Simulation summary

| Formula | Space group | Case | Theory | ¹⁴N Fermi contact hyperfine constant [MHz] | Dipolar hyperfine coupling T of ¹⁴N (A∥ = A_iso + 2T) [MHz] | ¹⁴N nuclear quadrupole coupling constant [MHz] | Voronoi atomic spin population ρ [electrons] |
|---|---|---|---|---|---|---|---|
| wurtzite AlN | P63mc | Y on Al's site next to a vacancy of Al, charge -1, spin 1, about Cs symmetry, nucleus: N with 3 Al at 1.86 to 1.88 Å, with the most spin, mean of 2 alike | DD-PBE0 on HSE06 geometries | 15.3 | 17.5 | 5.03 | 0.766 |